formula	symmetry	case	functional	result
AlBiO$_{3}$	R3m	on the lattice of BiFeO3	GGA-PBE	average nearest-neighbor distance 1.962 Å; average distance from the Al site to its 6 nearest neighbors 2.047 Å
tetragonal InTe	I4/mcm	+4.5% shear strain between [100] and [001]	GGA-PBE	average nearest-neighbor distance 3.036 Å; shortest bond length from In to its first coordination sphere 2.858 Å; distance from In to its farthest first-shell neighbor 3.724 Å
In2GeSiO7	Cm	-2.25% biaxial strain in the (001) plane, other dimensions held	GGA-PBEsol	average nearest-neighbor distance 1.750 Å; shortest bond length from In to its first coordination sphere 2.057 Å; distance from In to its farthest first-shell neighbor 2.235 Å
Al$_{2}$GaBiSb$_{4}$	P$\bar{4}$m2	on the lattice of InGaAl2Sb4	GGA-PBE	average nearest-neighbor distance 2.696 Å; average distance from the Bi site to its 4 nearest neighbors 3.005 Å
ThOs2Si2	I4/mmm	+3% uniaxial strain along [001], other dimensions held	r2SCAN meta-GGA	average nearest-neighbor distance 2.585 Å; shortest bond length from Th to its first coordination sphere 3.279 Å; distance from Th to its farthest first-shell neighbor 3.675 Å
Ge2BiSbTe5	R3m	+1.5% shear strain between [11-20] and [0001]	rev-vdW-DF2	average nearest-neighbor distance 2.971 Å; shortest bond length from Te to its first coordination sphere 2.838 Å; distance from Te to its farthest first-shell neighbor 3.264 Å
SnGe$_{2}$N$_{4}$	R3m	+2.4% biaxial strain in the (0001) plane, other dimensions held	GGA-PBE	average nearest-neighbor distance 2.036 Å; shortest bond length from N to its first coordination sphere 1.993 Å; distance from N to its farthest first-shell neighbor 2.184 Å
CdTeMoO$_{6}$	-	atomically thin sheet, +1% biaxial strain in its plane	DFT-LDA	average nearest-neighbor distance 1.843 Å; vertical distance between the top and bottom atoms 7.561 Å; shortest bond length from Mo to its first coordination sphere 1.685 Å; distance from Mo to its farthest first-shell neighbor 1.849 Å
CoFe$_{3}$B$_{2}$	Fmm2	+1.6% biaxial strain in the (010) plane, other dimensions held	DFT-LDA	average nearest-neighbor distance 2.108 Å; shortest bond length from B to its first coordination sphere 2.077 Å; distance from B to its farthest first-shell neighbor 2.143 Å
manganese metagermanate (MnGeO$_{3}$)	R3	on the lattice of MnSnO3	GGA-PBEsol	average nearest-neighbor distance 1.925 Å; average distance from the Ge site to its 6 nearest neighbors 2.095 Å
GaCu$_{2}$Ag$_{3}$Ni$_{2}$	Pmmm	-3% biaxial strain in the (001) plane, other dimensions held	GGA-PBE	average nearest-neighbor distance 2.582 Å; shortest bond length from Cu to its first coordination sphere 2.590 Å; distance from Cu to its farthest first-shell neighbor 2.701 Å
ordered In$_{0.5}$Al$_{0.5}$P	P$\bar{4}$m2	+1% uniaxial strain along [001], other dimensions held	GGA-PBEsol	average nearest-neighbor distance 2.428 Å; shortest bond length from Al to its first coordination sphere 2.393 Å; distance from Al to its farthest first-shell neighbor 2.393 Å
PbCu$_{2}$O$_{2}$	C2/c	+4.5% shear strain between [100] and [010]	GGA-PBE	average nearest-neighbor distance 1.954 Å; shortest bond length from Pb to its first coordination sphere 2.312 Å; distance from Pb to its farthest first-shell neighbor 2.546 Å
CdGeCS	Pmm2	on the lattice of ZnGeCS	GGA-PBEsol	average nearest-neighbor distance 2.040 Å; average distance from the Cd site to its 2 nearest neighbors 2.114 Å
TiAl	P4/nmm	-1.5% uniaxial strain along [100], other dimensions held	r2SCAN meta-GGA	average nearest-neighbor distance 2.789 Å; shortest bond length from Al to its first coordination sphere 2.789 Å; distance from Al to its farthest first-shell neighbor 2.831 Å
cadmium sulphide (CdS)	P6$_{3}$mc	on the lattice of CdSe	GGA-PBE	average nearest-neighbor distance 2.675 Å; average distance from the S site to its 4 nearest neighbors 2.679 Å
In2GaAlO6	P-6m2	+3% uniaxial strain along [11-20], other dimensions held	DFT-LDA	average nearest-neighbor distance 1.954 Å; shortest bond length from O to its first coordination sphere 1.864 Å; distance from O to its farthest first-shell neighbor 2.189 Å
ordered Ta$_{0.5}$Nb$_{0.5}$N	Cm	+2.4% uniaxial strain along [001], other dimensions held	DFT-LDA	average nearest-neighbor distance 2.085 Å; shortest bond length from Nb to its first coordination sphere 2.046 Å; distance from Nb to its farthest first-shell neighbor 2.174 Å
MoReSe4	Cm	on the lattice of MoReTe4	r2SCAN+D3(BJ)	average nearest-neighbor distance 2.540 Å; average distance from the Se site to its 3 nearest neighbors 2.558 Å
vanadium(V) oxide (V$_{2}$O$_{5}$)	I4/mmm	on the lattice of Ta2O5	GGA-PBE	average nearest-neighbor distance 1.920 Å; average distance from the V site to its 5 nearest neighbors 1.931 Å
dicalcium stannide (Ca$_{2}$Sn)	P6$_{3}$/mmc	on the lattice of Ca2Ge	GGA-PBEsol	average nearest-neighbor distance 3.082 Å; average distance from the Sn site to its 3 nearest neighbors 2.925 Å
Zn$_{3}$STe$_{2}$	C222	+2.4% biaxial strain in the (001) plane, other dimensions held	GGA-PBEsol	average nearest-neighbor distance 2.489 Å; shortest bond length from Zn to its first coordination sphere 2.413 Å; distance from Zn to its farthest first-shell neighbor 2.657 Å
ordered VS$_{1.5}$Se$_{0.5}$	-	atomically thin sheet, +2% biaxial strain in its plane	r2SCAN meta-GGA	average nearest-neighbor distance 2.399 Å; vertical distance between the top and bottom atoms 3.094 Å; shortest bond length from V to its first coordination sphere 2.372 Å; distance from V to its farthest first-shell neighbor 2.520 Å
PbK$_{2}$As$_{2}$	Ibam	on the lattice of K2GeAs2	GGA-PBE	average nearest-neighbor distance 2.931 Å; average distance from the Pb site to its 4 nearest neighbors 2.713 Å